CoPtAl2 (space group P21), -0.75% uniaxial strain along [100]; PBEsol; longest Co–neighbour distance in the first coordination sphere: 2.930 Å; average Poisson strain: 0.228 %
Cu3Co4Ni5 (space group Pmm2), pressurized to 15 GPa; r2SCAN; longest Co–neighbour distance in the first coordination sphere: 2.488 Å; relative change in volume ΔV/V0: -6.542 %
Ti2Ta2CoAl7 (space group Imm2), under biaxial strain of -1.5% in the (001) plane; PBEsol; longest Co–neighbour distance in the first coordination sphere: 2.766 Å; out-of-plane strain normal to (001): 1.249 %
MoRu4Co3 (space group Cmm2); r2SCAN; longest Co–neighbour distance in the first coordination sphere: 2.715 Å
Fe8Co3Pt2Ni3 (space group Amm2), under biaxial strain of -1.6% in the (100) plane; PBEsol; longest Co–neighbour distance in the first coordination sphere: 2.629 Å; out-of-plane strain normal to (100): 1.529 %
CsCoS2 (space group Immm); r2SCAN; longest Co–neighbour distance in the first coordination sphere: 2.220 Å